r2SCAN predicts that Ca2Zr7O16 (space group P-1) has an enthalpy of formation of -3.62 eV atom⁻¹.
rev-vdW-DF2 gives Cs4Ba3Bi(CO3)4SeF3 (space group Pmm2) a crystallographic density D_x of 4.53 g/cc and a formation energy ΔE_cp relative to the most competing phases of 36 meV/atom.
Boltzmann equation in r2SCAN gives CaPtSn2O6 (space group Cmmm) (temperature: 300) (remark: without scattering by electrons) a Tr(κ_L)/3 at 300 K from DFT (r2SCAN) and the Boltzmann transport equation of 18.88 W/m·K, a lattice thermal conductivity along the least conductive direction at 300 K (BTE, r2SCAN) of 15.87 W/m·K and a κ_L,max/κ_L,min at 300 K (r2SCAN, BTE) of 1.29.
r2SCAN predicts that CuCr5S8 (space group F-43m) has a magnetic moment of 1.07 μ_B/atom.